DFT results

Within r²SCAN+U shifted to the HSE06 gap, CrInNa2O4 [P2/m, monoclinic] is found to have a direct absorption edge (α = 1 μm⁻¹) of 4.65 eV, a calculated absorption edge offset above Eg of 0.40 eV, a direct absorption edge (α = 10 μm⁻¹) of 5.05 eV, an α_dir(589 nm) of 0.00 per μm and an ideal solar conversion efficiency of a 0.5 micron thick PV cell without phonon-assisted absorption of 0.0 %.
CrTlKO4 [Cmcm, orthorhombic] was studied in r²SCAN shifted to the HSE06 gap, where its direct absorption edge (α = 1 μm⁻¹) equals 2.85 eV, its calculated absorption edge offset above Eg equals 0.03 eV, its direct absorption edge (α = 10 μm⁻¹) equals 3.19 eV, its α_dir(589 nm) equals 0.00 per μm and its ideal solar conversion efficiency of a 0.5 micron thick PV cell without phonon-assisted absorption equals 6.2 %.
CaSnO3 [I4/mcm] was studied in r²SCAN shifted to the HSE06 gap, where its direct absorption edge (α = 1 μm⁻¹) equals 4.30 eV, its calculated absorption edge offset above Eg equals 0.24 eV, its direct absorption edge (α = 10 μm⁻¹) equals 5.13 eV, its α_dir(589 nm) equals 0.00 per μm and its ideal solar conversion efficiency of a 0.5 micron thick PV cell without phonon-assisted absorption equals 0.0 %.
Within r²SCAN+rVV10 shifted to the HSE06 gap, C7H6Cl2O3S [P-1, triclinic] is found to have a direct absorption edge (α = 1 μm⁻¹) of 3.72 eV, a calculated absorption edge offset above Eg of 0.12 eV, a direct absorption edge (α = 10 μm⁻¹) of 5.49 eV, an α_dir(589 nm) of 0.00 per μm and an ideal solar conversion efficiency of a 0.5 micron thick PV cell without phonon-assisted absorption of 0.5 %.
Within r²SCAN+rVV10 shifted to the HSE06 gap, tunisite (NaCa2Al4(CO3)4(OH)8Cl) is found to have a direct absorption edge (α = 1 μm⁻¹) of 7.43 eV, a calculated absorption edge offset above Eg of 0.21 eV, a direct absorption edge (α = 10 μm⁻¹) of 8.16 eV, an α_dir(589 nm) of 0.00 per μm and an ideal solar conversion efficiency of a 0.5 micron thick PV cell without phonon-assisted absorption of 0.0 %.
Zn3(AsO4)2 [C2/c] was studied in r²SCAN shifted to the HSE06 gap, where its direct absorption edge (α = 1 μm⁻¹) equals 4.73 eV, its calculated absorption edge offset above Eg equals 0.23 eV, its direct absorption edge (α = 10 μm⁻¹) equals 5.54 eV, its α_dir(589 nm) equals 0.00 per μm and its ideal solar conversion efficiency of a 0.5 micron thick PV cell without phonon-assisted absorption equals 0.0 %.
C24H38Br2NiO2P2 [P-1, triclinic] was studied in r²SCAN+rVV10 shifted to the HSE06 gap, where its direct absorption edge (α = 1 μm⁻¹) equals 4.22 eV, its calculated absorption edge offset above Eg equals 0.61 eV, its direct absorption edge (α = 10 μm⁻¹) equals 4.25 eV, its α_dir(589 nm) equals 0.00 per μm and its ideal solar conversion efficiency of a 0.5 micron thick PV cell without phonon-assisted absorption equals 0.0 %.
Within r²SCAN+rVV10 shifted to the HSE06 gap, anorpiment (As2S3) [P-1] is found to have a direct absorption edge (α = 1 μm⁻¹) of 2.93 eV, a calculated absorption edge offset above Eg of 0.29 eV, a direct absorption edge (α = 10 μm⁻¹) of 3.27 eV, an α_dir(589 nm) of 0.00 per μm and an ideal solar conversion efficiency of a 0.5 micron thick PV cell without phonon-assisted absorption of 4.8 %.
Within r²SCAN shifted to the HSE06 gap, 15R-carborundum is found to have a direct absorption edge (α = 1 μm⁻¹) of 4.76 eV, a calculated absorption edge offset above Eg of 1.91 eV, a direct absorption edge (α = 10 μm⁻¹) of 5.27 eV, an α_dir(589 nm) of 0.00 per μm and an ideal solar conversion efficiency of a 0.5 micron thick PV cell without phonon-assisted absorption of 0.0 %.
TaRuBaO6 [P312, trigonal] was studied in r²SCAN shifted to the HSE06 gap, where its direct absorption edge (α = 1 μm⁻¹) equals 2.93 eV, its calculated absorption edge offset above Eg equals 0.12 eV, its direct absorption edge (α = 10 μm⁻¹) equals 3.21 eV, its α_dir(589 nm) equals 0.00 per μm and its ideal solar conversion efficiency of a 0.5 micron thick PV cell without phonon-assisted absorption equals 5.1 %.
Within r²SCAN shifted to the HSE06 gap, Rb2CdThO4 [P2/m] is found to have a direct absorption edge (α = 1 μm⁻¹) of 4.08 eV, a calculated absorption edge offset above Eg of 0.51 eV, a direct absorption edge (α = 10 μm⁻¹) of 5.17 eV, an α_dir(589 nm) of 0.00 per μm and an ideal solar conversion efficiency of a 0.5 micron thick PV cell without phonon-assisted absorption of 0.0 %.
α-anhydrous cadmium sulfate was studied in r²SCAN shifted to the HSE06 gap, where its direct absorption edge (α = 1 μm⁻¹) equals 6.66 eV, its calculated absorption edge offset above Eg equals 1.40 eV, its direct absorption edge (α = 10 μm⁻¹) equals 7.18 eV, its α_dir(589 nm) equals 0.00 per μm and its ideal solar conversion efficiency of a 0.5 micron thick PV cell without phonon-assisted absorption equals 0.0 %.
Within r²SCAN+rVV10 shifted to the HSE06 gap, C4H6N4O [P21/c] is found to have a direct absorption edge (α = 1 μm⁻¹) of 5.05 eV, a calculated absorption edge offset above Eg of 0.05 eV, a direct absorption edge (α = 10 μm⁻¹) of 5.18 eV, an α_dir(589 nm) of 0.00 per μm and an ideal solar conversion efficiency of a 0.5 micron thick PV cell without phonon-assisted absorption of 0.0 %.
Within r²SCAN+rVV10 shifted to the HSE06 gap, In3KCl6 [P21/c, monoclinic] is found to have a direct absorption edge (α = 1 μm⁻¹) of 3.66 eV, a calculated absorption edge offset above Eg of 0.12 eV, a direct absorption edge (α = 10 μm⁻¹) of 3.75 eV, an α_dir(589 nm) of 0.00 per μm and an ideal solar conversion efficiency of a 0.5 micron thick PV cell without phonon-assisted absorption of 0.7 %.
K3NdSm2S6 [C2/m] was studied in r²SCAN+rVV10 shifted to the HSE06 gap (remark: 4f levels left out), where its direct absorption edge (α = 1 μm⁻¹) equals 3.66 eV, its calculated absorption edge offset above Eg equals 0.53 eV, its direct absorption edge (α = 10 μm⁻¹) equals 3.77 eV, its α_dir(589 nm) equals 0.00 per μm and its ideal solar conversion efficiency of a 0.5 micron thick PV cell without phonon-assisted absorption equals 0.6 %.
Within r²SCAN+rVV10 shifted to the HSE06 gap, InSrNaCl6 [P-31c, trigonal] is found to have a direct absorption edge (α = 1 μm⁻¹) of 5.01 eV, a calculated absorption edge offset above Eg of 0.06 eV, a direct absorption edge (α = 10 μm⁻¹) of 5.41 eV, an α_dir(589 nm) of 0.00 per μm and an ideal solar conversion efficiency of a 0.5 micron thick PV cell without phonon-assisted absorption of 0.0 %.
ZnBa2Se2F2 [P-4m2, tetragonal] was studied in r²SCAN shifted to the HSE06 gap, where its direct absorption edge (α = 1 μm⁻¹) equals 2.95 eV, its calculated absorption edge offset above Eg equals 0.14 eV, its direct absorption edge (α = 10 μm⁻¹) equals 3.89 eV, its α_dir(589 nm) equals 0.00 per μm and its ideal solar conversion efficiency of a 0.5 micron thick PV cell without phonon-assisted absorption equals 5.1 %.
Within r²SCAN+rVV10 shifted to the HSE06 gap, TlHgBrF2 [P21/m] is found to have a direct absorption edge (α = 1 μm⁻¹) of 2.84 eV, a calculated absorption edge offset above Eg of 0.27 eV, a direct absorption edge (α = 10 μm⁻¹) of 3.61 eV, an α_dir(589 nm) of 0.00 per μm and an ideal solar conversion efficiency of a 0.5 micron thick PV cell without phonon-assisted absorption of 5.7 %.
Within r²SCAN shifted to the HSE06 gap, CuKO [I4/mmm, tetragonal] is found to have a direct absorption edge (α = 1 μm⁻¹) of 3.10 eV, a calculated absorption edge offset above Eg of 0.20 eV, a direct absorption edge (α = 10 μm⁻¹) of 3.95 eV, an α_dir(589 nm) of 0.00 per μm and an ideal solar conversion efficiency of a 0.5 micron thick PV cell without phonon-assisted absorption of 3.3 %.
Sn2H3CPO3Cl2 [P-1, triclinic] was studied in r²SCAN+rVV10 shifted to the HSE06 gap, where its direct absorption edge (α = 1 μm⁻¹) equals 4.46 eV, its calculated absorption edge offset above Eg equals 0.18 eV, its direct absorption edge (α = 10 μm⁻¹) equals 4.46 eV, its α_dir(589 nm) equals 0.00 per μm and its ideal solar conversion efficiency of a 0.5 micron thick PV cell without phonon-assisted absorption equals 0.0 %.
CaMg2SnCl8 [P2/m] was studied in r²SCAN+rVV10 shifted to the HSE06 gap, where its direct absorption edge (α = 1 μm⁻¹) equals 4.45 eV, its calculated absorption edge offset above Eg equals 0.13 eV, its direct absorption edge (α = 10 μm⁻¹) equals 4.52 eV, its α_dir(589 nm) equals 0.00 per μm and its ideal solar conversion efficiency of a 0.5 micron thick PV cell without phonon-assisted absorption equals 0.0 %.
Within r²SCAN shifted to the HSE06 gap, Ca2LaVN4 [Pmn21] is found to have a direct absorption edge (α = 1 μm⁻¹) of 3.16 eV, a calculated absorption edge offset above Eg of 0.39 eV, a direct absorption edge (α = 10 μm⁻¹) of 3.51 eV, an α_dir(589 nm) of 0.00 per μm and an ideal solar conversion efficiency of a 0.5 micron thick PV cell without phonon-assisted absorption of 2.8 %.
Within r²SCAN+U+rVV10 shifted to the HSE06 gap, Mn2ZnCl6 [C2/c, monoclinic] is found to have a direct absorption edge (α = 1 μm⁻¹) of 5.18 eV, a calculated absorption edge offset above Eg of 0.25 eV, a direct absorption edge (α = 10 μm⁻¹) of 5.89 eV, an α_dir(589 nm) of 0.00 per μm and an ideal solar conversion efficiency of a 0.5 micron thick PV cell without phonon-assisted absorption of 0.0 %.
Th2Ta6O19 [P63/mcm] was studied in r²SCAN shifted to the HSE06 gap, where its direct absorption edge (α = 1 μm⁻¹) equals 5.07 eV, its calculated absorption edge offset above Eg equals 0.25 eV, its direct absorption edge (α = 10 μm⁻¹) equals 5.45 eV, its α_dir(589 nm) equals 0.00 per μm and its ideal solar conversion efficiency of a 0.5 micron thick PV cell without phonon-assisted absorption equals 0.0 %.
RaHI [P4/nmm] was studied in r²SCAN+rVV10 shifted to the HSE06 gap, where its direct absorption edge (α = 1 μm⁻¹) equals 4.87 eV, its calculated absorption edge offset above Eg equals 1.04 eV, its direct absorption edge (α = 10 μm⁻¹) equals 5.30 eV, its α_dir(589 nm) equals 0.00 per μm and its ideal solar conversion efficiency of a 0.5 micron thick PV cell without phonon-assisted absorption equals 0.0 %.
Within r²SCAN+rVV10 shifted to the HSE06 gap, dilanthanum trisulfide [C2/m, monoclinic] is found to have a direct absorption edge (α = 1 μm⁻¹) of 3.25 eV, a calculated absorption edge offset above Eg of 0.32 eV, a direct absorption edge (α = 10 μm⁻¹) of 3.37 eV, an α_dir(589 nm) of 0.00 per μm and an ideal solar conversion efficiency of a 0.5 micron thick PV cell without phonon-assisted absorption of 2.5 %.
TiBiO3Cl [C2/m, monoclinic] was studied in r²SCAN+rVV10 shifted to the HSE06 gap, where its direct absorption edge (α = 1 μm⁻¹) equals 4.07 eV, its calculated absorption edge offset above Eg equals 0.29 eV, its direct absorption edge (α = 10 μm⁻¹) equals 4.31 eV, its α_dir(589 nm) equals 0.00 per μm and its ideal solar conversion efficiency of a 0.5 micron thick PV cell without phonon-assisted absorption equals 0.0 %.
Within r²SCAN+rVV10 shifted to the HSE06 gap, C14H12O8S [P-1] is found to have a direct absorption edge (α = 1 μm⁻¹) of 4.60 eV, a calculated absorption edge offset above Eg of 0.35 eV, a direct absorption edge (α = 10 μm⁻¹) of 4.65 eV, an α_dir(589 nm) of 0.00 per μm and an ideal solar conversion efficiency of a 0.5 micron thick PV cell without phonon-assisted absorption of 0.0 %.
PuLa2Rb3S6 [C2/m, monoclinic] was studied in r²SCAN+rVV10 shifted to the HSE06 gap, where its direct absorption edge (α = 1 μm⁻¹) equals 2.93 eV, its calculated absorption edge offset above Eg equals 0.30 eV, its direct absorption edge (α = 10 μm⁻¹) equals 4.48 eV, its α_dir(589 nm) equals 0.00 per μm and its ideal solar conversion efficiency of a 0.5 micron thick PV cell without phonon-assisted absorption equals 2.8 %.
PbSrRb2Cl6 [P21/c, monoclinic] was studied in r²SCAN shifted to the HSE06 gap with spin–orbit coupling, where its direct absorption edge (α = 1 μm⁻¹) equals 4.56 eV, its calculated absorption edge offset above Eg equals 0.05 eV, its direct absorption edge (α = 10 μm⁻¹) equals 4.61 eV, its α_dir(589 nm) equals 0.00 per μm and its ideal solar conversion efficiency of a 0.5 micron thick PV cell without phonon-assisted absorption equals 0.0 %.
Mo2NdTlO8 [P4/nnc, tetragonal] was studied in r²SCAN shifted to the HSE06 gap (remark: 4f levels left out), where its direct absorption edge (α = 1 μm⁻¹) equals 4.68 eV, its calculated absorption edge offset above Eg equals 0.08 eV, its direct absorption edge (α = 10 μm⁻¹) equals 5.00 eV, its α_dir(589 nm) equals 0.00 per μm and its ideal solar conversion efficiency of a 0.5 micron thick PV cell without phonon-assisted absorption equals 0.0 %.
Hg4BiS2Cl5 [P21, monoclinic] was studied in r²SCAN+rVV10 shifted to the HSE06 gap, where its direct absorption edge (α = 1 μm⁻¹) equals 3.36 eV, its calculated absorption edge offset above Eg equals 0.10 eV, its direct absorption edge (α = 10 μm⁻¹) equals 3.64 eV, its α_dir(589 nm) equals 0.00 per μm and its ideal solar conversion efficiency of a 0.5 micron thick PV cell without phonon-assisted absorption equals 2.0 %.